purple plague (AuAl2) (#225); r²SCAN + Boltzmann transport (remark: this method missed its lab check); electron mean free path λ at 295 K, from the ρλ product and the phonon-limited resistivity: 17.2 nm; current-weighted average mean free path of electrons at 295 K: 18.7 nm
beta1-PdZn; PBEsol + Boltzmann transport (remark: the same calculation in r2SCAN missed its lab check); electron mean free path in the a direction at 295 K, as the ρλ product over the electron-phonon resistivity: 31.5 nm; phonon-limited electron mean free path at 295 K along the c axis, calculated as ρλ divided by the phonon-limited resistivity: 29.0 nm; a-axis electron mean free path at 295 K (current-weighted average): 34.2 nm; c-axis electron mean free path at 295 K (current-weighted average): 31.9 nm
cubic Li2PtGa (#216); r²SCAN + Boltzmann transport (remark: this method missed its lab check); electron mean free path λ at 295 K, from the ρλ product and the phonon-limited resistivity: 10.1 nm; current-weighted average mean free path of electrons at 295 K: 10.9 nm
V2AlC MAX phase (P63/mmc); RPBE + Boltzmann transport (remark: the same calculation in r2SCAN missed its lab check); electron mean free path in the a direction at 295 K, as the ρλ product over the electron-phonon resistivity: 6.70 nm; phonon-limited electron mean free path at 295 K along the c axis, calculated as ρλ divided by the phonon-limited resistivity: 5.49 nm; a-axis electron mean free path at 295 K (current-weighted average): 7.68 nm; c-axis electron mean free path at 295 K (current-weighted average): 6.17 nm